Computed values

[a collision-limit estimate on CCSD(T)//PBE0-D3(BJ)] gas-phase reaction InMe2(NiPr2) → InMe2 + NiPr2 (remark: not checked against measurements): maximum possible log10 k∞ at 200 °C, k∞ in s⁻¹ = -9.5, maximum possible log10 k∞ at 300 °C, k∞ in s⁻¹ = -4.4, maximum possible log10 k∞ at 400 °C, k∞ in s⁻¹ = -0.7